First-principles data

Formula; Space group; Case; Functional; Remark; Spin-up minus spin-down electron count in the atom's Voronoi cell [electrons]
diamond cubic Si; Fd-3m; Ge on Si's site next to interstitial Si, charge -1, spin 1/2, about Cs symmetry, nucleus: Ge with 4 Si at 2.34 to 2.53 Å, part of the defect and with the most spin; PBEsol on HSE06 geometries; "probably depends on the cell's size; sensitive to the k-mesh"; 0.090